Simulation summary

formula; symmetry; system; method; result
NiGeO3; R-3; (11-20) surface, film thickness 9.9 Å; DFT-HSE06; "mean distance to the nearest neighbour 1.858 Å; distance between the film's outermost nuclei 9.470 Å; shortest distance between two atoms 1.722 Å"
Al4Ni2NbTa; Cm; (010) surface, film thickness 7.5 Å; DFT-r2SCAN; "mean distance to the nearest neighbour 2.483 Å; distance between the film's outermost nuclei 6.151 Å; shortest distance between two atoms 2.381 Å"
AlNi2P; P2_1/c; (010) surface, film thickness 8.2 Å; DFT-r2SCAN; "mean distance to the nearest neighbour 2.247 Å; distance between the film's outermost nuclei 7.659 Å; shortest distance between two atoms 2.140 Å"
BaIr2Sn2; P4/nmm; (100) surface, 4.5 Å film; DFT-r2SCAN; "mean distance to the nearest neighbour 2.705 Å; distance between the film's outermost nuclei 3.307 Å; shortest distance between two atoms 2.528 Å"
Fe2Nb2O7; C2/m; (010) surface, 12.1 Å film; DFT-r2SCAN; "mean distance to the nearest neighbour 1.887 Å; distance between the film's outermost nuclei 11.04 Å; shortest distance between two atoms 1.805 Å"
TaHf2Se3Te3; Cm; ultrathin sheet, 1 ML; r2SCAN+D3(BJ); "mean distance to the nearest neighbour 2.695 Å; height between the outermost atoms 3.667 Å; lattice constant a 3.770 Å; lattice constant b 19.59 Å"
Sr5N2Se2; C2/m; (100) surface, film thickness 11.5 Å; DFT-HSE06; "mean distance to the nearest neighbour 2.678 Å; distance between the film's outermost nuclei 9.153 Å; shortest distance between two atoms 2.450 Å"
SnMgYb; P-62m; (10-10) surface, film thickness 13.0 Å; DFT-r2SCAN; "mean distance to the nearest neighbour 3.002 Å; distance between the film's outermost nuclei 12.01 Å; shortest distance between two atoms 2.861 Å"
ZnPd2Sc3; P4/mmm; (110) surface, film thickness 7.0 Å; DFT-r2SCAN; "mean distance to the nearest neighbour 2.774 Å; distance between the film's outermost nuclei 4.736 Å; shortest distance between two atoms 2.654 Å"
Ga2AlNP2; I-4m2; (100) surface, 7.3 Å film; DFT-HSE06; "mean distance to the nearest neighbour 2.128 Å; distance between the film's outermost nuclei 6.049 Å; shortest distance between two atoms 1.915 Å"
BaO; P6_3/mmc; (10-10) surface, film thickness 3.9 Å; DFT-HSE06; "mean distance to the nearest neighbour 2.484 Å; distance between the film's outermost nuclei 1.420 Å; shortest distance between two atoms 2.484 Å"
AuPd5Mg4; P4/mmm; (110) surface, film thickness 9.1 Å; DFT-r2SCAN; "mean distance to the nearest neighbour 2.672 Å; distance between the film's outermost nuclei 7.452 Å; shortest distance between two atoms 2.626 Å"
AgHfGe2; P4/nmm; (100) surface, film thickness 5.8 Å; DFT-r2SCAN; "mean distance to the nearest neighbour 2.681 Å; distance between the film's outermost nuclei 4.243 Å; shortest distance between two atoms 2.619 Å"
ZrCu2Si2; I4/mmm; (100) surface, 7.4 Å film; DFT-r2SCAN; "mean distance to the nearest neighbour 2.403 Å; distance between the film's outermost nuclei 5.961 Å; shortest distance between two atoms 2.298 Å"
Sn5GeSe6; C2/m; (010) surface, film thickness 12.5 Å; DFT-r2SCAN; "mean distance to the nearest neighbour 2.734 Å; distance between the film's outermost nuclei 10.91 Å; shortest distance between two atoms 2.576 Å"
Al4Co5W; P4/mmm; (110) surface, film thickness 7.8 Å; DFT-r2SCAN; "mean distance to the nearest neighbour 2.421 Å; distance between the film's outermost nuclei 6.203 Å; shortest distance between two atoms 2.372 Å"
RuFeIr3; -; (001) film, about 10 Å thick (on the ordered crystal's own axes), with Co for the outermost Ir; DFT-PBEsol; "mean distance to the nearest neighbour 2.543 Å; height between the outermost atoms 8.082 Å; distance from a replaced site to the nearest atom of the rest of the film 2.521 Å"
RbAg3Te2; C2/m; (110) surface, 13.0 Å film; DFT-PBEsol; "mean distance to the nearest neighbour 2.869 Å; distance between the film's outermost nuclei 11.94 Å; shortest distance between two atoms 2.606 Å"
CuAu4; I4/mmm; (101) surface, film thickness 11.3 Å; DFT-r2SCAN; "mean distance to the nearest neighbour 2.712 Å; distance between the film's outermost nuclei 10.69 Å; shortest distance between two atoms 2.594 Å"
Cu2SrBaSi2; -; (11-20) surface slab, thickness of about 8 Å, with substitution of the outermost Ba by La; DFT-PBEsol; "mean distance to the nearest neighbour 2.579 Å; height between the outermost atoms 6.253 Å; distance from a replaced site to the nearest atom of the rest of the film 3.088 Å"
TiLu2MgO6; P2_1/c; (010) surface, film thickness 5.5 Å; DFT-HSE06; "mean distance to the nearest neighbour 1.944 Å; distance between the film's outermost nuclei 4.872 Å; shortest distance between two atoms 1.805 Å"
Cu3NiPt; Imm2; (110) surface, film thickness 4.2 Å; DFT-r2SCAN; "mean distance to the nearest neighbour 2.482 Å; distance between the film's outermost nuclei 2.182 Å; shortest distance between two atoms 2.390 Å"
Ti2AlC; R3m; (11-20) surface, 7.6 Å film; DFT-r2SCAN; "mean distance to the nearest neighbour 2.208 Å; distance between the film's outermost nuclei 6.031 Å; shortest distance between two atoms 1.988 Å"
Pd2Cu2Sn; C2/m; (110) surface, 10.1 Å film; DFT-r2SCAN; "mean distance to the nearest neighbour 2.567 Å; distance between the film's outermost nuclei 9.114 Å; shortest distance between two atoms 2.479 Å"